Within r²SCAN+rVV10, 1.7 HF nm⁻² on initially bare hexagonal La2O3(0001) (1.20 nm^2 surface supercell) (remark: a rebuilt layer, which a real surface needn't reach; from a provisional projection) is found to have a mean F-La ICOHP (added F bonded to 3 La, with at least one of those over 0.6 Å above it) of -2.05 eV and a mean F-La bond order ICOBI (added F bonded to 3 La, with at least one of those over 0.6 Å above it) of 0.22.